Computed values

Q: What does optB88-vdW give for silicon incorporated on the aluminum sublattice (site 1 of 2) in Al3Ga4Sb7 (space group P1, #1) (1 of 6 replaced) (remark: doubtful: it includes the strain energy of another functional's geometry)?
A: The substitutional energy is 1.5 eV.

Q: What does HSE06 give for zirconium incorporated on the tantalum sublattice in Ti3TaSi2Ge2 (space group Pmm2, #25) (1 of 4 replaced) (remark: doubtful: it includes the strain energy of another functional's geometry)?
A: The substitutional energy is -0.6 eV.

Q: What does PET-OMat-S (machine-learned potential) give for tantalum incorporated on the vanadium sublattice in Au3V (space group Pmmn, #59) (1 of 8 replaced)?
A: The substitutional energy is -0.2 eV.

Task: estimate the r²SCAN+rVV10+SOC result for indium incorporated on the aluminum sublattice (site 6 of 6) in Al6Cu2NiPt (space group P3m1, #156) (1 of 24 replaced) (remark: doubtful: it includes the strain energy of another functional's geometry).
Answer: substitutional energy 0.8 eV

Q: What does MACE-MPA-0 (machine-learned potential) give for silicon incorporated on the tin sublattice in SnGeS2Se2 (space group P2_1/m, #11) (1 of 4 replaced) (remark: doubtful: it includes the strain energy of another functional's geometry)?
A: The substitutional energy is 0.0 eV.

Q: What does r2SCAN give for mercury incorporated on the indium sublattice in Al6InSb7 (space group R3m, #160) (1 of 4 replaced)?
A: The substitutional energy is 0.9 eV.

Q: What does PBEsol give for copper incorporated on the silicon sublattice in tantalum disilicide (TaSi2) (space group P3_212, #153) (1 of 18 replaced)?
A: The substitutional energy is 1.0 eV.

Q: What does r2SCAN give for zinc incorporated on the copper sublattice in CuLaCaSe2Te (space group Cmcm, #63) (1 of 6 replaced)?
A: The substitutional energy is 0.6 eV.

Q: What does HSE06 give for potassium incorporated on the sodium sublattice in Na2B2Se7 (space group P-1, #2) (1 of 8 replaced) (remark: doubtful: the cell isn't fully relaxed)?
A: The substitutional energy is -0.5 eV.

Q: What does r2SCAN give for indium incorporated on the mercury sublattice (site 2 of 2) in Zn4Hg3CdTe8 (space group Pmm2, #25) (1 of 6 replaced)?
A: The substitutional energy is 0.2 eV.

Task: estimate the PBEsol result for sulfur incorporated on the phosphorus sublattice (site 2 of 5) in AlIn5P5Sb (space group P3m1, #156) (1 of 15 replaced) (remark: doubtful).
Answer: substitutional energy 0.1 eV

Task: estimate the PBEsol+D3 result for silicon incorporated on the gallium sublattice (site 3 of 6) in AlGa6P6As (space group R3m, #160) (1 of 18 replaced) (remark: doubtful: it includes the strain energy of another functional's geometry).
Answer: substitutional energy 1.3 eV

Task: estimate the HSE06 result for Ge substituting for Al in LiHfPtAl (space group F-43m) (1 in 8) (remark: doubtful: it includes the strain energy of another functional's geometry).
Answer: substitutional energy 1.6 eV

Task: estimate the MS-B86bl result for gold incorporated on the magnesium sublattice (site 4 of 5) in GaIn3Mg12 (space group P4/mmm, #123) (1 of 48 replaced) (remark: doubtful: it includes the strain energy of another functional's geometry).
Answer: substitutional energy -0.9 eV

Task: estimate the rMS-RPBEl result for bromine incorporated on the tellurium sublattice (site 3 of 3) in zirconium tritelluride (ZrTe3) (space group P2_1/m, #11) (1 of 24 replaced) (remark: doubtful: it includes the strain energy of another functional's geometry).
Answer: substitutional energy -0.3 eV

Q: What does r²SCAN+D3(BJ) give for hafnium incorporated on the bismuth sublattice (site 1 of 3) in InBi3Se6 (space group Cm, #8) (1 of 9 replaced) (remark: doubtful)?
A: The substitutional energy is -2.2 eV.